Simulation summary

| Crystal | Case | Method | Remark | log10 of the Ru(0001)/HfO2 uptake rate ratio at 150 °C | log10 of the Ru(0001)/HfO2 uptake rate ratio at 250 °C | log10 of the Ru(0001)/HfO2 uptake rate ratio at 350 °C |
|---|---|---|---|---|---|---|
| Ru(0001) (clean) vs. a-HfO2 (6.7 OH nm⁻²) | initial uptake of tetrakis(dimethylamido)hafnium after the inhibitor thiophene (100 Pa; a full layer wherever it stays), P_prec = 10 Pa | transition-state theory on optB88-vdW//r2SCAN+rVV10 (no better than guessing on published processes) | r2SCAN+rVV10 missed its lab check on sticking probabilities; first steps on ideal surfaces, not a film's selectivity; one patch of a glass that a learned potential made; this approach missed its lab check on selectivity; uptake on Ru(0001) is rough | -3.2 | -4.7 | -5.6 |